Simulation summary

At the PBEsol level, Zr₂SnN (No. 194) shows an average volume per atom of 17 Å³ per atom.
According to vdW-DF-cx, PtAgCuAl₃ (No. 25) has an E_f of -0.3 eV/atom.
According to DD-r²SCANH, LaLuCN₂O₂ (No. 156) has a theoretical lowest direct bandgap of 5.892 eV.
At the r2SCAN level, PGaSO₆ (No. 149) (remark: without LO-TO splitting) shows a maximum zone-center phonon frequency (no LO-TO splitting) of 708 cm-1.
According to HSE06, Mo₂RuNi (No. 25) has an E_f of 0.1 eV/atom.
According to SCAN, InB₅P₆ (No. 146) has an average volume per atom of 14 Å³ per atom.
According to AM05, La₂AsS (No. 123) has an E_f of -1.9 eV/atom.
At the PBEsol+D3(BJ) level, Ca2MgH6 (P-3m1) shows an E_f of -0.6 eV/atom.